Computed values

Q: What does vdW-DF2 give for a free-standing 2D crystal of YFBr$_{2}$ (space group Immm, No. 71) (4L)?
A: The VBM depth below vacuum is 7.68 eV.

Task: estimate the DD-r2SCANH result for the $\mathrm{Ta_{Ir}}$ defect in iridium pernitride (space group P2$_{1}$/c, No. 14) (site fraction 1/12).
Answer: calculated width of the largest electronic gap close to E$_{F}$ 0.599 eV and calculated E$_{LUMO}$ − E$_{HOMO}$ 0.599 eV

Q: What does r²SCAN give for Sc$_{5}$SiSe$_{4}$ (space group I4/m, No. 87)?
A: The electronic density of states near the Fermi level (within about 0.2 eV) is 0.485 states/eV per atom.

Task: estimate the DFT-LDA result for the $\mathrm{Sb_{Sn}}$ defect in Ti-Ga-Sn compound Ti$_{5}$Ga$_{2}$Sn (space group Fmmm, No. 69) (site fraction 1/4).
Answer: electronic density of states near the Fermi level (within about 0.4 eV) 1.286 states/eV per atom